Pb4S2SeTe in P4mm by DFT (r2SCAN) -> formation energy -0.60 eV per atom